Compound, Case, Method, Remark, Zero-point correction to the activation barrier (from the adsorbed state) [eV], Zero-point correction to the transition-state energy (relative to the separated reactants) [eV], Zero-point correction to the adsorption energy before reaction [eV], Zero-point correction to the reaction energy (from the separated reactants to the product) [eV]
amorphous SiO2 with 2.1 OSiMe3 and 2.1 OH per nm², "etch step (*O)3Si(OSi(CH3)3) + H2O(g) → (*O)2Si(OH)(OSi(CH3)3) + *OH (H2O breaking the Si-O back bond), at the Si that starts bonded to O at 1.59, O at 1.61, O at 1.65 and O at 1.65 Å, whose 1.65 Å bond breaks, 1.45 nm² cell", r²SCAN+rVV10, one patch of a glass that a learned potential made; one site of one small amorphous model, 0.00, 0.07, 0.08, 0.08